Simulation summary

wurtzite BeO in P63mc, B on Be's site, net spin 0 μB at charge -3 and 1 μB at charge -4, in a metastable form at charge -4 by DD-r²SCAN (remark: the same atoms are lower as another defect; an unsure charge correction; one vibration describes it poorly; such values missed their lab check) => Huang–Rhys factor S for relaxation in charge state -3 from the geometry of charge state -4 30, effective phonon energy at charge -3, -3/-4 configuration coordinate 71 meV, Huang–Rhys factor S for relaxation in charge state -4 from the geometry of charge state -3 28, effective phonon energy at charge -4, -3/-4 configuration coordinate 56 meV, PL FWHM (0 K, hole capture, initial charge -4) 0.77 eV
sinoite (Si$_{2}$N$_{2}$O), C–P defect pair ($\mathrm{C_{N}}$–$\mathrm{P_{Si}}$), charge +1, spin 1/2, about C1 symmetry, nucleus: O with 2 Si at 1.61 to 1.63 Å, 2.79 Å from the atom with the most spin by r²SCAN on HSE06 geometries => e²qQ/h for ¹⁷O -4.93 MHz, N↑ − N↓ in the atom's Voronoi cell 0.016 electrons
bare Mo(110), band of the C-O stretch of O bonded to C and two Mo (the 3rd highest in wavenumber of 3 such; one mode per cell) at the reacting site after the step Ru(dmbd)(CO)3 → Ru(dmbd)(CO)2* + CO* (dmbd = 2,3-dimethylbutadiene), 1.1 nm² cell by rev-vdW-DF2 (remark: not checked against measurements; the product may have lower forms) => infrared intensity I$_{⊥}$ (per cell, field perpendicular to the surface plane) 2.9 km/mol
Mo$_{2}$C in #60, vacancy-mediated migration of Na, substituting for Mo, with an Mo vacancy partner, cell setting a < c < b, rich conditions bounded by the elemental phases or by spontaneous vacancy formation, other compounds neglected by optB86b-vdW on r²SCAN geometries (remark: the same calculation in r2SCAN missed its lab check; diffusion in real samples may be far faster) => activation energy of diffusion with equilibrium vacancies, Mo-rich 5.41 eV, activation energy of diffusion with equilibrium vacancies, C-rich 5.14 eV
a-InZnO (In:Zn = 1:2), metal with the most spin at an O vacancy holding one H (charge 0; with one electron trapped on metals) by HSE06 on r²SCAN geometries (remark: not checked against measurements; a learned potential made the glass; this method's Ga and In couplings were 30 to 70% too small in two measured radicals; the isotropic part lacks core polarization; such forms are almost never the stable ones; some sites may ionize in a larger cell) => isotropic ¹¹⁵In hfcc, mean across 6 sites where it is In 2857 MHz, ¹¹⁵In contact hyperfine constant (min over sites where that atom is In, N = 6) 1589 MHz, ¹¹⁵In isotropic hyperfine constant A$_{iso}$ (highest of the 6 sites at which that atom is In) 5795 MHz, scatter (1σ) of the isotropic ¹¹⁵In hyperfine coupling over 6 sites where that is In 1528 MHz
GaP, N–O defect pair ($\mathrm{N_{P}}$–$\mathrm{O_{P}}$), charge 0, Cs symmetry, local vibrational mode: the 5th highest of 5 by r²SCAN => fractional contribution of the defect's oxygen atom to the kinetic energy of the mode 0.82, kinetic energy fraction of the mode localized on the larger contributor of the 2 Ga neighbors at 2.01 Å from the defect O 0.02, squared amplitude of the normalised mass-weighted eigenvector on a Ga atom 2.01 Å from the defect O, smaller of 2 such values 0.02, vibration angle of the defect's O atom from a ⟨110⟩ direction 0 deg
a single Ir adatom at an A step (with a square microfacet) of fcc Co(111) by transition-state theory on RPBE (remark: the same calculation in r2SCAN+rVV10 missed its lab check on barriers; the prefactor is assumed, and may be tenfold off; only a scale, as the barrier is under 3 kT) => push-out rate per path for descending the step at 25 °C 8e+11 s⁻¹, push-out rate per path for descending the step at 100 °C 9.5e+11 s⁻¹, push-out rate per path for descending the step at 250 °C 1.2e+12 s⁻¹, push-out rate per path for descending the step at 400 °C 1.3e+12 s⁻¹
beta-Ga$_{2}$O$_{3}$, Se-for-O substitution ($\mathrm{Se_{O}}$), charge +2, on the O site with 3 Ga at 1.84 to 1.94 Å, atom: O with 1 Se at 1.86 Å and 2 Ga at 1.94 to 2.13 Å, 1.9 Å from the defect by HSE06 ΔSCF on r²SCAN geometries (remark: such values missed their lab check) => O 1s core-level shift relative to the same site in the perfect crystal 2.13 eV, O 1s core-level binding energy shift relative to the average over O sites in the perfect crystal 1.90 eV
Ge(111) with a monolayer of H (one on each outermost Ge atom), etch step (*Ge)GeF3 + HF(g) + H2O(g) → *GeH + GeF4(g) + H2O(g) (HF breaking the last Ge-Ge back bond, with H2O as the proton's relay; once the site has reacted with 2 HF), cell area 1.25 nm² by RPBE//r²SCAN+rVV10 (remark: not checked against measurements; may include the relief of strain in an etched pit; other bonds change too; the product probably lies well above its usual form) => reaction energy from separated reactants to separated products 0.74 eV
Hf$_{0.5}$Zr$_{0.5}$O$_{2}$ (polar orthorhombic, Pca2_1) with La on 6.25% of cation sites and O-site vacancies of which 1.56% of O sites are compensating and 1.56% uncompensated, cell and ions relaxed to zero stress, single Hf$_{15}$Zr$_{15}$La$_{2}$O$_{62}$ SQS cell by r²SCAN+rVV10 => mean polar off-site displacement of the anion sublattice from fluorite 0.277 Å
transition state for diffusion of O into the Si/Ti-terminated C54-TiSi2(131) surface, axes a < b < c, the most weakly bound atom of an adsorbed layer of 5.4 O atoms/nm² (4 per cell), with the others left on the surface, between its most stable site up to 2.15 Å deep and that 2.15 to 4.3 Å deep by rev-vdW-DF2 => magnitude of the largest host-atom displacement from all O in the simulation cell 0.39 Å, substrate distortion energy E$_{dist}$ per cell from all oxygen atoms combined 1.76 eV
BAs in #216, uniaxial tension along [100] superimposed on a constant hydrostatic pressure of 4 GPa, other stress components relaxed, stress and strain relative to the hydrostatic state by GGA-PBEsol => true stress at 15% elongation 37.4 GPa, true stress at 17.5% elongation 42.4 GPa, true stress at 20% elongation 46.9 GPa, true stress at 22.5% elongation 50.7 GPa, true stress at 25% elongation 53.1 GPa, true stress at 27.5% elongation 54.8 GPa